Calculated properties

Ti2FeRuAl4 (P-4m2) | MACE-MPA-0+D3(BJ) (machine-learned potential) | mixing energy relative to TiRuAl2 and TiFeAl2 in the F-43m structure: -1.527 meV per atom